Simulation summary

When a V_Ge-Si_Ge pair in rutile GeO2 (P4_2/mnm, no. 136) (in its lowest form at each charge) is calculated with HSE06 hybrid DFT (remark: the supercell may bias an open shell's anisotropy; not checked against measurements), the strain derivative of the defect formation energy, dE_f/dε, for biaxial tension in the (001) plane, q = -2, EF at the VBM is -157 meV/%, the dE_f/dε for uniaxial stress ∥ [100] (ε > 0 in tension, q = -2, EF = E_VBM, min. over orientations) is -64 meV/% and the maximum strain derivative of the defect formation energy over orientations, uniaxial tension along [100], charge state -2, Fermi level at the VBM is -23 meV/%.
When single Rh atom on freestanding pristine monolayer 1T-TiS2 is calculated with HSE06+rVV10 on r2SCAN+rVV10 geometries (remark: not checked against measurements), the permeation barrier across the sheet, referenced to the landing site is 1.64 eV.
We ran r2SCAN meta-GGA on an In atom (bonded to 5 O; to 6 O without the defect; 2.47 Å from the defect) at an O vacancy holding one H (charge +1; as H on metal; the missing O was bonded to 3 In and 1 Zn; nearest metals Zn at 1.8 Å, In at 2.1 Å, In at 2.4 Å, In at 2.5 Å and Ga at 3.6 Å) in amorphous InGaZnO4 (a-InGaZnO4) (remark: not checked against measurements; a learned potential made the glass; without the cell's charged background, about 0.2 eV higher per unit of positive charge; with the core hole its sign may differ) and found that its initial-state ΔBE(In 1s) vs. the In mean in the defect-free film is 0.27 eV and its initial-state In 1s core-level binding energy shift relative to the same atom in the defect-free structure is 0.39 eV.
When a Zn atom (bonded to 5 O; to 4 O without the defect; 3.62 Å from the defect) at an O vacancy holding one H (charge +1; as H on metal; the missing O was bonded to 1 In, 1 Ga and 1 Zn; nearest metals Ga at 1.8 Å, In at 2.1 Å, Zn at 2.5 Å, Ga at 2.8 Å and Zn at 3.4 Å) in amorphous In-Ga-Zn oxide (In:Ga:Zn = 1:2:1) is calculated with HSE06 on r2SCAN geometries (remark: such values missed their lab check; a learned potential made the glass), the QCC C_Q for Zn-67 is -12.3 MHz.
We ran rev-vdW-DF2 on BCl3 adsorbed on Co(0001) and found that its shortest Cl–Co bond length between adsorbate and surface is 2.37 Å, its shortest B–Co bond length between adsorbate and surface is 2.21 Å and its Cl–B bond distance in the adsorbate is 1.90 Å.
When Al2O3 (R-3c) (corundum-type structure, in shear on (0001) along [2-1-10], other stresses relaxed) is calculated with RPBE, the τ_true at shear strain γ = 17.5% is 14.1 GPa, the τ_true at shear strain γ = 17.9% is 13.7 GPa, the τ_true at shear strain γ = 18.4% is 13.3 GPa and the τ_true at shear strain γ = 19.2% is -0.67 GPa.
When cyclo[C(CHCH3)CHCHCHCH]* → cyclo[C(CHCH2)CHCHCHCH]* + H* on Ir(211) is calculated with harmonic transition-state theory on optB88-vdW//rev-vdW-DF2 (remark: the same calculation in rev-vdW-DF2 missed its lab check on barriers), the 200 °C forward rate constant, log10(k/s⁻¹) is 8.0, the 300 °C forward rate constant, log10(k/s⁻¹) is 8.7, the 400 °C forward rate constant, log10(k/s⁻¹) is 9.3, the log10 of the reverse rate coefficient in s⁻¹ per surface site at 300 °C, for unit coverages of the reacting species is 4.1 and the log10 of the reaction probability per gas-surface collision at 300 °C is 0.0.
We ran transition-state theory on ωB97M-V//r2SCAN+rVV10 on the reaction C4H9S* + H* → BuSH at a full inhibitor layer of butanethiol (bound by BuSH + OH* → C4H9S* + H2O; 3.3 per nm²) on OH-terminated amorphous HfO2 (6.7 OH nm⁻²) (1.19 nm² cell) (remark: r2SCAN+rVV10 missed its lab check on layers' densities and losses; one patch of a glass that a learned potential made) and found that its log10(net TOF / s⁻¹) at 150 °C, without competing reactions is -10.0, its log10(net TOF / s⁻¹) at 250 °C, without competing reactions is -4.6, its log10(net TOF / s⁻¹) at 350 °C, without competing reactions is -1.0 and its log10(net TOF / s⁻¹) at 450 °C, without competing reactions is 1.6.
When interstitial Li in amorphous Si2N2O (charge +1, mean over cells) is calculated with r2SCAN meta-GGA (remark: a learned potential made the glass), the Bader charge on the lithium (Li) atom at the migration transition state is 0.89 e, the total magnetisation at the diffusion saddle point is 0 μ_B, the dNN(Li) at the migration transition state is 1.85 Å and the host strain energy at the saddle point of the hop is 0.56 eV.
When the reaction CH3C(C)C(CH2)O* + O* → CH3C(C)C(CH)O* + OH* on the Ru(0001) surface is calculated with rev-vdW-DF2 (remark: this method missed its lab check), the energy barrier measured from the isolated adsorbed reactants is 1.89 eV.
When wurtzite-type AlN with boron substituted on 8.33% and lutetium on 8.33% of the cation sites (stress-free, one quasi-random Al40B4Lu4N48 cell, uniform polarization reversal through the layered hexagonal structure) is calculated with r2SCAN+rVV10, the cell volume per cation at the saddle point is 20.03 Å3, the c/a ratio at the saddle point is 1.306 and the calculated Eg (at the transition state) is 3.09 eV.
When an isolated pair of neutral Mg and Si atoms (lowest electronic state found, classical scattering by the repulsive part of the potential, by centre-of-mass energy) is calculated with scalar-relativistic CCSD(T) (remark: not checked against measurements), the momentum transfer cross-section σmt at a collision energy of 100 eV is 2.55 Å², the momentum transfer cross-section σmt at a collision energy of 300 eV is 1.38 Å², the momentum transfer cross-section σmt at a collision energy of 1000 eV is 0.604 Å² and the momentum transfer cross-section σmt at a collision energy of 3000 eV is 0.238 Å².
We ran r2SCAN meta-GGA on missing O atom with F added, near the boundary of amorphous HfO2 on amorphous InGa3Zn2O8 (2.5 Å into the amorphous InGa3Zn2O8 from interface 1) (remark: one site in one model; shallow levels aren't counted) and found that its only stable charge state within the gap of amorphous InGa3Zn2O8 is 1 e.
We ran HSE06-D3(BJ)//r2SCAN+rVV10 with a ωB97M-V cluster correction on the etch step (*Si)GeBr3 → *SiBr + GeBr2(g) (GeBr2 leaving) on Si(111) capped by a monolayer of H, one on each topmost Si (1.15 nm² cell) (remark: r2SCAN+rVV10 missed its lab check on desorption) and found that its reaction energy to the separated products is 0.76 eV and its E_des of the gaseous product is 0.46 eV.
When HfCl4 adsorbed on a full inhibitor layer of acetylacetone (enol) (bound by Hacac → C5H7O2* + ½ H2; 2.4 per nm²) on bare Pt(111) (1.67 nm² cell) is calculated with transition-state theory on rev-vdW-DF2//r2SCAN+rVV10 (remark: not checked against measurements; with estimated vibrations), the Arrhenius Ea for molecular desorption at 250 °C is 0.75 eV, the log10(k_des/s⁻¹) for molecular desorption at 150 °C is 8.2, the log10(k_des/s⁻¹) for molecular desorption at 250 °C is 9.9 and the log10(k_des/s⁻¹) for molecular desorption at 350 °C is 11.1.
When the gas-phase dissociative ionization e⁻ + AlMe(NMe2) → Al(NMe2) + CH3⁺ + 2 e⁻ is calculated with CCSD(T)//ωB97X-D3(BJ) (remark: not checked against measurements), the thermochemical threshold at 0 K is 11.44 eV.